Calculated properties

Q: What does HSE06 give for Cl substituting for S (site 2 of 6) in a sheet of W4MoS6Te4 (1 in 18) (remark: doubtful)?
A: The ionization potential (IP) is 3.91 eV.